r²SCAN+rVV10 run on hexagonal Ba1 O4 Pb3 in P-62c, no. 190 finished: bulk modulus = 38 GPa
DFT (r2SCAN) run on Ca2Pt7InP3 in I-4m2 finished: bulk modulus = 163 GPa
DFT (r2SCAN) run on cubic Cr1 Mo24 W7 in Fm-3m, no. 225 finished: bulk modulus = 281 GPa
DFT (r2SCAN) run on monoclinic B1 S3 Zr3 in P21/m, no. 11 finished: bulk modulus = 87 GPa